DFT results

| crystal | symmetry | functional | width of hyperbolic range [eV] | mean interband ε2 from 800 to 2500 nm |
|---|---|---|---|---|
| Pd3Sb | I4/mmm | DFT (r2SCAN) | 0.00 | 56 |
| Sc5Rh6Sn | Cmmm | DFT (r2SCAN) | 0.00 | 37 |
| intermetallic MgPd6In8 | R-3 | DFT (r2SCAN) | 0.00 | 19 |
| lanthanum nickel platinum boride LaNi2PtB | Imma | DFT (r2SCAN) | 0.00 | 40 |